DFT results

harmonic transition-state theory on optB88-vdW//rev-vdW-DF2 gives the reaction RhCp(CO)2* → RhCp(CO)* + CO* on Rh(211) (remark: the same calculation in rev-vdW-DF2 missed its lab check on barriers; an adsorbate's ring lies on the surface, and has nearly left its metal; the path may not begin at the reactant's pose; it probably has a faster way to split) a 300 °C reverse rate constant per site at unit coverages, log10(k/s⁻¹) of 8.9.

r2SCAN-D4/SMD//B3LYP-D4 predicts that the aqueous cleavage of the Si-O bond of Si(OH)2-O in the ring Si(OH)2O(SiH2O)3 (a cluster model of SiO2) by HF with HCl (microsolvated by 3 additional H2O, c(preassociated etchant) = 1 mol/L, competing associative path, not the lowest path found) (remark: this method missed its lab check) has a largest free energy barrier at 25 °C measured from the reactants or any preceding minimum of 56.4 kJ/mol.